{"formula": "SnSbTe3", "sg": "No. 11", "xc": "r²SCAN+rVV10", "ρ [g cm⁻³]": 6.40, "energy above the convex hull of competing phases [meV/atom]": 8, "cohesion energy [eV atom⁻¹]": 2.93, "density of states at the Fermi energy [per eV per atom]": 0.47}